β-Si₃N₄(0001) with 6.0 Si-H/nm² and 6.0 NH/nm², butanethiol adsorbed, simulation cell cross-section 1.50 nm² by ωB97M-V//r2SCAN+rVV10 (remark: not checked against measurements) => molecular adsorption energy (negative if bound) -0.63 eV
bare (0001) face of ruthenium, tricarbonyl(2,3-dimethylbutadiene)ruthenium adsorbed on a full inhibitor layer of acetic acid (bound by AcOH → C2H3O2* + ½ H2; 7.6 per nm²), less one molecule per cell,, simulation cell cross-section 1.57 nm² by r2SCAN+rVV10 (remark: not checked against measurements) => molecular adsorption energy (negative if bound) -0.54 eV
amorphous SiO2 with 4.1 OH per nm², (cyclopentadienyl)trimethoxohafnium adsorbed on a full inhibitor layer of acetic acid (bound by AcOH + OH* → C2H3O2* + H2O; 3.4 per nm²), less one molecule per cell,, 1.45 nm² cell by optB88-vdW//r2SCAN+rVV10 (remark: not checked against measurements; one patch of a glass that a learned potential made; the slab has a lower form) => molecular adsorption energy (negative if bound) -1.28 eV
bare W(110), tetrakis(dimethylamido)molybdenum adsorbed on a full inhibitor layer of acetic acid (bound by AcOH → C2H3O2* + ½ H2; 7.4 per nm²), less one molecule per cell,, 1.48 nm² cell by rev-vdW-DF2//r2SCAN+rVV10 (remark: not checked against measurements) => molecular adsorption energy (negative if bound) -0.38 eV
amorphous HfO₂ film surface with an areal OH density of 6.7/nm², HfI4 adsorbed on a full inhibitor layer of aniline (bound by aniline + OH* → C6H6N* + H2O; 4.2 per nm²), simulation cell cross-section 1.19 nm² by r2SCAN+rVV10 (remark: not checked against measurements; one patch of a glass that a learned potential made) => molecular adsorption energy (negative if bound) -0.58 eV
amorphous Al₂O₃ film surface with an areal OH density of 7.2/nm², trimethylgallium adsorbed on a full inhibitor layer of aniline (bound by aniline + OH* → C6H6N* + H2O; 4.5 per nm²), less one molecule per cell,, simulation cell cross-section 1.11 nm² by ωB97M-V//r2SCAN+rVV10 (remark: not checked against measurements; one patch of a glass that a learned potential made; the slab has a lower form) => molecular adsorption energy (negative if bound) -1.02 eV
bare Cu(111), (cyclopentadienyl)trimethoxohafnium adsorbed, 0.88 nm² cell by r2SCAN+rVV10 => molecular adsorption energy (negative if bound) -1.34 eV
amorphous Ta2O5 with 4.7 OH per nm², tetrakis(dimethylamido)hafnium adsorbed on a full inhibitor layer of butanethiol (bound by BuSH + OH* → C4H9S* + H2O; 3.1 per nm²), less one molecule per cell,, 1.27 nm² cell by rev-vdW-DF2//r2SCAN+rVV10 (remark: not checked against measurements; one patch of a glass that a learned potential made; the slab has a lower form) => molecular adsorption energy (negative if bound) -1.31 eV
bare (100) face of TiN, bis(tert-butylimido)bis(dimethylamido)molybdenum adsorbed on a full inhibitor layer of acetic acid (bound by AcOH → C2H3O2* + ½ H2; 5.6 per nm²), simulation cell cross-section 1.78 nm² by optB88-vdW//r2SCAN+rVV10 (remark: not checked against measurements; its electronic state is in doubt) => molecular adsorption energy (negative if bound) -0.82 eV
bare Mo(110), N,N-dimethylaniline adsorbed, 1.12 nm² cell by r2SCAN+rVV10 => molecular adsorption energy (negative if bound) -3.58 eV